First-principles data

Mn2CuGa (P4/mmm) by DFT-r2SCAN => volumetric mass density 7.36 g cm⁻³, DOS at the Fermi level 0.43 per eV per atom
Cs2GeCl6 (Fm-3m) by DFT-HSE06 => computed bandgap 3.46 eV
BiTlCs2 (Fm-3m) by DFT-HSE06 => computed Eg^dir 0.91 eV
AgSe2O5 (C2/c) by PBE+D3 => max. atomic moment 0.29 Bohr magnetons, magnetisation μ0M 0.00 T, magnetic energy difference ΔE = E_other − EFM (lowest-energy other order) -20 meV per magnetic atom
HfMoO7Te (P1) by r²SCAN+D4 => formation energy from the elements -2.31 eV/atom
FeCoB4 (P21/m) by DFT-PBE => volumetric mass density 6.04 g cm⁻³, E_hull (compound itself excluded from the hull) 84 meV per atom, atomisation energy per atom 6.02 eV/atom, DOS at the Fermi level 0.50 per eV per atom
LaCuAcO4 (I4mm), double counting: following, kelvin: 600 by PBEsol+DMFT at 600 K, paramagnetic => DMFT local moment m_loc on long timescales 0.8 Bohr magnetons, largest DMFT instantaneous local moment m_inst along the spin quantisation axis 0.92 Bohr magnetons
MnLa2K2O5 (R3m) by PET-OMat, harmonic (on a structure that the potential relaxed and DFT didn't) => lowest Γ-point optical phonon frequency from a machine-learned potential (negative if imaginary) 24 1/cm, highest Γ-point phonon frequency without LO-TO splitting (machine-learning potential) 545 1/cm, minimum phonon frequency over cell-doubling q-points with a machine-learned interatomic potential (negative values denote imaginary frequencies) 12 1/cm, largest imaginary phonon frequency from a machine-learning potential (given as negative, 0 if none) 0 1/cm, MLIP maximum phonon frequency 545 1/cm, first moment of the normalised phonon DOS from a machine-learned potential 217 1/cm